Calculated properties

Q: What does DFT (r2SCAN) give for interstitial Ta in wurtzite GaN (space group P63mc) (in its lowest form at each charge) (remark: the same atoms are lower as another defect; not checked against measurements)?
A: The relaxation volume at charge +2, Fermi level at the top of the valence band is 23.5 Å³, the relaxation volume in charge state +2 with the Fermi level at the conduction band minimum is 34.9 Å³, the change in formation energy per unit tensile biaxial strain in the (001) plane for charge state +2 with the Fermi level at the valence band maximum is -462 meV/%, the dE_f/dε for uniaxial stress ∥ [100] (ε > 0 in tension, q = +2, E_F = E_VBM, min. over orientations) is -163 meV/% and the formation energy change per unit tensile strain under [100] uniaxial stress, highest value over orientations, q = +2, E_F at the valence band maximum is -152 meV/%.

Task: estimate the DFT (r2SCAN) result for a vacancy of Y in cubic Y2O3 (space group Ia-3) (in its lowest form at each charge) (remark: not checked against measurements).
Answer: Ω_rel at q = 0 4.4 Å³

Q: What does HSEsol give for a native hafnium interstitial in monoclinic HfO2 (space group P21/c) (in its lowest form at each charge) (remark: a doubtful state; not checked against measurements)?
A: The relaxation volume at charge +4, Fermi level at the top of the valence band is 17.0 Å³, the relaxation volume in charge state +4 with the Fermi level at the conduction band minimum is 24.3 Å³, the change in formation energy per unit tensile biaxial strain in the (001) plane for charge state +4 with the Fermi level at the valence band maximum is -243 meV/% and the first derivative of the defect formation energy with respect to tensile strain, [100] uniaxial stress, q = +4, Fermi level pinned at the top of the valence band is 10 meV/%.

Q: What does DD-r2SCAN give for a bismuth atom occupying a zinc lattice site in B4 ZnO (in its lowest form at each charge) (remark: not checked against measurements)?
A: The relaxation volume at charge +3, Fermi level at the top of the valence band is 22.1 Å³, the relaxation volume in charge state +3 with the Fermi level at the conduction band minimum is 29.5 Å³, the change in formation energy per unit tensile biaxial strain in the (001) plane for charge state +3 with the Fermi level at the valence band maximum is -317 meV/% and the first derivative of the defect formation energy with respect to tensile strain, [100] uniaxial stress, q = +3, Fermi level pinned at the top of the valence band is -87 meV/%.

Q: What does DD-r2SCAN give for a scandium atom occupying a silicon lattice site in quartz (SiO2) (space group P3221) (in its lowest form at each charge) (remark: not checked against measurements)?
A: The relaxation volume at charge -1, Fermi level at the top of the valence band is 23.7 Å³, the relaxation volume in charge state -1 with the Fermi level at the conduction band minimum is 3.0 Å³, the change in formation energy per unit tensile biaxial strain in the (001) plane for charge state -1 with the Fermi level at the valence band maximum is -106 meV/%, the dE_f/dε for uniaxial stress ∥ [100] (ε > 0 in tension, q = -1, E_F = E_VBM, min. over orientations) is -72 meV/% and the formation energy change per unit tensile strain under [100] uniaxial stress, highest value over orientations, q = -1, E_F at the valence band maximum is 9 meV/%.

Task: estimate the RPBE result for Cr on Ru's site in B2 RuAl (space group Pm-3m) (remark: not checked against measurements).
Answer: relaxation volume ΔV_rel 1.6 Å³, site-projected magnetic moment at the solute, μ_solute 2.7 Bohr magnetons, total magnetization change on defect formation 2.1 Bohr magnetons, formation energy sensitivity to equibiaxial tensile strain in the (001) plane, ∂E_form/∂ε -20 meV/% and dE_f/dε (uniaxial stress ∥ [100], tensile ε > 0) -7 meV/%

Task: estimate the r2SCAN (VASP) result for Te on Si's site at the quadruple Shockley stacking fault (4,4) on (0001) in SiC (space group P63mc) (4H polytype, Zhdanov numbers counted towards the Si face, charge 0).
Answer: relaxation volume Ω_rel in the bulk-like region distant from the fault 11.1 Å³

Q: What does DFT-PBEsol give for a gallium atom occupying a tantalum lattice site in WC-type TaN (remark: not checked against measurements)?
A: The relaxation volume ΔV_rel is 0.3 Å³, the formation energy sensitivity to equibiaxial tensile strain in the (001) plane, ∂E_form/∂ε is 34 meV/% and the dE_f/dε (uniaxial stress ∥ [100], tensile ε > 0) is 12 meV/%.